Within PET-MAD-S 1.6 (machine-learned potential), the (001) facet of Tl2ZnF4 (I4/mmm) (13.8 Å thick film) is found to have a surface energy γ of 0.14 J/m².
La3Ta2N6 (I4/mmm) was studied in GGA-PBEsol, where its heat of formation equals -1.52 eV atom⁻¹.
Within r²SCAN, the (100) facet of Hf2AlSi2 (Immm) (5.7 Å thick film) is found to have an electronic density of states near the Fermi level (within about 0.2 eV) of 0.774 states/eV per atom.
The (010) facet of Cs4RuO4 (C2/m) (9.9 Å thick film) was studied in r²SCAN, where its electron affinity (EA) equals 2.74 eV.
A gold atom occupying a nickel lattice site in L12 Ni3Ge (Pm-3m) (dopant: Au, 16.7%) was studied in PBEsol+SOC, where its electronic density of states near the Fermi level (within about 0.4 eV) equals 0.575 states/eV per atom.
Within HSE, a neutral cesium interstitial in Cs2SnCl4Br2 (I4/mmm) (supercell of 36 atoms) (remark: doubtful: the moment doesn't fit the electron count, so bands are partly filled on this k-mesh) is found to have a calculated widest band gap in the vicinity of the Fermi level of 2.811 eV, a calculated energy separation between the highest filled and lowest empty states of 0.000 eV, a total spin magnetic moment of the cell of 0.750 Bohr magnetons and a highest spin moment of any atom of 0.108 Bohr magnetons.
Ta5Cu (C2/m) was studied in SevenNet-l3i5 (machine-learned potential) (remark: doubtful: it relaxed to a cell whose proportions differ from the given one's by over 8%), where its softest optical mode frequency at q = 0 (negative if unstable) equals 62.24 cm^-1.
A neutral sulfur interstitial in MgSnS2 (Pmmm) (supercell of 24 atoms) was studied in LAK, where its electronic density of states near the Fermi level (within about 0.4 eV) equals 0.006 states/eV per atom.
InAl4As2Sb3 (Cm) was studied in r²SCAN+SOC, where its conduction-band effective mass equals 0.27 mₑ.
Within GGA-PBEsol, Ag2In4BiSbTe4 (C222) is found to have a cell volume per atom of 34.1 Å³ per atom.
Within mBEEF, the (110) facet of HfCrRuAl (F-43m) (19.8 Å thick film) is found to have a vacuum work function of 4.48 eV.
Within GGA-PBEsol, Hf3VZn8 (Cm) is found to have an electronic density of states near the Fermi level (within about 0.4 eV) of 0.697 states/eV per atom, a spin polarisation in the vicinity of the Fermi level of -19.44 % and a highest spin moment of any atom of 2.044 Bohr magnetons.
Within SOGGA, Cd5Zn3S3Se5 (P3m1) (remark: doubtful: it includes the strain energy of another functional's geometry) is found to have a heat of formation of -0.53 eV atom⁻¹.
Within r²SCAN, Cd substituting for Au (site 3 of 4) in Pd3Au8 (C2/m) (1 in 24) is found to have an energy of substitution of -0.79 eV.
Within r²SCAN, a two-dimensional (2D) nanosheet of Hf2Zr2SnS10 (C2/m) (thickness of 2 layers) is found to have an ionisation energy of 6.82 eV.
The (110) facet of Ti2MnFe (Fm-3m) (4.1 Å thick film) was studied in rev-vdW-DF2+SOC (remark: doubtful: it includes the strain energy of another functional's geometry), where its surface energy γ equals 2.68 J/m².
A platinum atom occupying an antimony lattice site in permingeatite (Cu3SbSe4) (sublattice concentration 1/4) was studied in HSE, where its energy of substitution equals 1.34 eV.
Mg3SnSTe3 (Cm) was studied in MN15, where its calculated electronic band gap equals 2.13 eV.
The (001) facet of IrPdSi2 (P21/m) (12.1 Å thick film) was studied in r²SCAN, where its electronic density of states near the Fermi level (within about 0.2 eV) equals 0.302 states/eV per atom.
A neutral tin-on-silver antisite in MgAg2Sn (P4/mmm) (supercell of 32 atoms) was studied in optB88-vdW, where its electronic density of states near the Fermi level (within about 0.4 eV) equals 0.320 states/eV per atom.
A neutral Ge vacancy (4-fold site) in Ru3Ge7 (Im-3m) (40-atom cell) was studied in SCAN, where its electronic density of states near the Fermi level (within about 0.4 eV) equals 0.457 states/eV per atom.
Within BEEF-vdW, the (010) facet of V5Mn6Ge (Cmmm) (6.0 Å thick film) (remark: doubtful: the result may owe much to the strain of another method's geometry) is found to have a highest spin moment of any atom of 2.954 Bohr magnetons.
The (11-20) facet of BaZn2Al (R3m) (4.3 Å thick film) was studied in HSE, where its vacuum work function equals 3.14 eV.
Within GGA-PBEsol, the (0001) facet of Pd2Sn3 (P63/mmc) (6.5 Å thick film) is found to have a surface energy γ of 0.87 J/m².
Mg3STe2 (Imm2) was studied in HSE, where its calculated electronic band gap equals 2.81 eV.
Within PET-MAD-S 1.6 (machine-learned potential), the (110) facet of NaTaN2 (I-42d) (15.0 Å thick film) is found to have a surface energy γ of 1.93 J/m².
Ge6TeSe5 (Cm) was studied in rev-vdW-DF2 (remark: doubtful), where its harmonic mean of the directional hole effective masses equals 0.267 mₑ.
N substituting for O in Zn2BiSbO6 (R-3) (1 in 18) was studied in r²SCAN (remark: doubtful: the moment doesn't fit the electron count, so bands are partly filled on this k-mesh), where its total spin magnetic moment of the cell equals 0.531 Bohr magnetons and its highest spin moment of any atom equals 0.163 Bohr magnetons.
Within GGA-PBEsol, a rhenium atom occupying a hafnium lattice site in hafnon (HfSiO4) (sublattice concentration 1/8) (remark: doubtful) is found to have an energy of substitution of 9.88 eV.
Within PET-OMat-S (machine-learned potential), Mo4CoGaSe2S6 (R3m) is found to have a heat of formation of -0.63 eV atom⁻¹.
Within r²SCAN, Cr substituting for V in Li3VOF5 (P1) (1 in 4) is found to have a unit-cell edge length a of 4.914 angstrom, a lattice parameter b of 4.950 angstrom, a lattice constant c of 5.153 angstrom, an average distance from the dopant atom to the nearest neighboring atom of 1.665 angstrom and an atomic volume change ΔΩ/Ω_0 of -0.113 %.
Within mBEEF, SrPd2P4 (I4/mmm) (remark: doubtful: it includes the strain energy of another functional's geometry) is found to have a heat of formation of -0.68 eV atom⁻¹.